First-principles data

PET-MAD-S 1.6 (machine-learned potential) run on Zr₂Ti₃N₅ in R3̄m, rhombohedral, -1% biaxial strain parallel to (0001) finished: energy relative to the unstrained cell = 2.518 meV/atom, mean in-plane stress, positive in tension = -3.861 GPa
MACE-MPA-0 (machine-learned potential) run on TiV₂NbO₈ in C2/m, monoclinic, +0.8% biaxial strain parallel to (010) finished: energy relative to the unstrained cell = 1.074 meV/atom, mean in-plane stress, positive in tension = 1.928 GPa
PBE+D3(BJ) run on CdI2-type MgBr2 in P-3m1, -0.5% biaxial strain in the (0001) plane finished: energy relative to the unstrained cell = 0.367 meV/atom, mean in-plane stress, positive in tension = -0.375 GPa
SevenNet-l3i5 (machine-learned potential) run on Mn₆AuGaC₂ in P4/mmm, tetragonal, +1% biaxial strain parallel to (100) finished: energy relative to the unstrained cell = 1.953 meV/atom, mean in-plane stress, positive in tension = 2.583 GPa
DFT-PBEsol run on Fe2CoNi in P4mm, +1.5% uniaxial strain along [100], other dimensions held (remark: doubtful) finished: energy relative to the unstrained cell = 1.845 meV/atom
PET-OMat-S (machine-learned potential) run on Cu3AsSe4 in I-42m, +1.5% uniaxial strain along [001], other dimensions held finished: energy relative to the unstrained cell = 1.258 meV/atom, uniaxial stress, positive in tension = 1.198 GPa
rigid-ion Morse (force field) run on anatase (TiO₂), +3% biaxial strain parallel to (001) finished: energy relative to the unstrained cell = 18.59 meV/atom, mean in-plane stress, positive in tension = 8.454 GPa
PBE+D3(BJ) run on Mo₂SSeTe₂ in P3m1, trigonal, -0.75% biaxial strain parallel to (0001) finished: energy relative to the unstrained cell = 1.710 meV/atom, mean in-plane stress, positive in tension = -1.576 GPa
PET-OMAD-S (machine-learned potential) run on Pb2ZrNbO6 in P4/mmm, +2% uniaxial strain along [001] finished: energy relative to the unstrained cell = 4.371 meV/atom, uniaxial stress, positive in tension = 4.930 GPa
PBEsol+U run on HfZr₂TiO₈ in P2, monoclinic, under +0.75% shear between [010] and [001] finished: energy relative to the unstrained cell = 0.106 meV/atom, shear stress = 0.336 GPa
BKS (force field) run on SiO₂ in P2₁3, cubic, +2.4% strain along the [110] axis, no transverse cell relaxation finished: energy relative to the unstrained cell = -1.262 meV/atom, uniaxial stress, positive in tension = 1.078 GPa
MACE-MPA-0 (machine-learned potential) run on MoSiC2 in P63mc, +1% biaxial strain in the (0001) plane finished: energy relative to the unstrained cell = 2.022 meV/atom, mean in-plane stress, positive in tension = 2.741 GPa
CHGNet 0.3.0 (machine-learned potential) run on LaSb₂ in Cmcm, orthorhombic, -0.5% biaxial strain parallel to (001) (remark: doubtful: it relaxed to a cell whose proportions differ from the given one's by over 8%) finished: energy relative to the unstrained cell = 0.249 meV/atom, mean in-plane stress, positive in tension = -0.254 GPa
PET-MAD-S 1.6 (machine-learned potential) run on thortveitite-type In₂Ge₂O₇, +1.2% biaxial strain parallel to (010) finished: energy relative to the unstrained cell = 2.422 meV/atom, mean in-plane stress, positive in tension = 2.466 GPa
DFT-r2SCAN run on AuInO2 in R-3m, -3% uniaxial strain along [11-20] finished: energy relative to the unstrained cell = 6.144 meV/atom, uniaxial stress, positive in tension = -4.302 GPa
DFT-PBEsol run on Cd₄HgSe₅ in P3m1, trigonal, +1.2% biaxial strain parallel to (0001) finished: energy relative to the unstrained cell = 1.867 meV/atom, mean in-plane stress, positive in tension = 0.977 GPa
DFT-PBEsol run on Be₄ReGa in F4̄3m, cubic, ε_[111] = +3%, uniaxial (remark: doubtful) finished: energy relative to the unstrained cell = 1.596 meV/atom
DFT-PBE run on Ga₅AlN₄P₂ in Cm, monoclinic, -2% biaxial strain parallel to (001) finished: energy relative to the unstrained cell = 8.730 meV/atom, mean in-plane stress, positive in tension = -4.956 GPa
PET-OMat-S+D3(BJ) (machine-learned potential) run on Be₃B₂O₆ in P4₂/mnm, tetragonal, ε_[100] = -1%, uniaxial finished: energy relative to the unstrained cell = 0.537 meV/atom, uniaxial stress, positive in tension = -2.346 GPa
MACE-MPA-0 (machine-learned potential) run on D022 TiAl₃ in I4/mmm, tetragonal, +3% biaxial strain parallel to (001) finished: energy relative to the unstrained cell = 21.90 meV/atom, mean in-plane stress, positive in tension = 6.978 GPa
MACE-MPA-0 (machine-learned potential) run on Cd₂ZnTe₃ in Imm2, orthorhombic, +1.5% strain along the [001] axis, no transverse cell relaxation finished: energy relative to the unstrained cell = 1.168 meV/atom, uniaxial stress, positive in tension = 0.724 GPa
DFT-PBEsol run on Pb₃ZrTi₂O₉ in Pmm2, orthorhombic, +1% biaxial strain parallel to (100) finished: energy relative to the unstrained cell = 1.178 meV/atom, mean in-plane stress, positive in tension = 1.663 GPa
GFN1-xTB (tight binding) run on GeSi₃ in R3m, rhombohedral, -1.5% biaxial strain parallel to (0001) finished: energy relative to the unstrained cell = 5.686 meV/atom, mean in-plane stress, positive in tension = -2.741 GPa
DFT-r2SCAN run on monoclinic BaBiO₃ in C2/m, monoclinic, +1% strain along the [010] axis, no transverse cell relaxation finished: energy relative to the unstrained cell = 0.966 meV/atom, uniaxial stress, positive in tension = 1.871 GPa